Pd12Sn3Te (P4/mmm) / r2SCAN meta-GGA / formation energy from the elements -0.41 eV per atom